Simulation summary

Sr₂Bi₂O₂Se₃ (C2/m), F-on-Se substitution, site 4i at 0.37 0 0.29 by r2SCAN with HSE06 band edges (remark: further charges may be stable) -> (+/−) thermodynamic transition level above the valence band edge 1.01 eV, (+/−) thermodynamic transition level below the conduction band edge 0.68 eV
calcium magnesium tungstate (P2₁/c), missing O atom, site 4e at 0.26 0.72 0.45, in the growth that favours it most by r2SCAN with HSE06 band edges (remark: further charges may be stable) -> defect formation energy of the +2 charge state for EF at the valence band edge -5.10 eV, defect formation energy of the +1 charge state for EF at the valence band edge -1.45 eV, defect formation energy of the 0 charge state for EF at the valence band edge 2.79 eV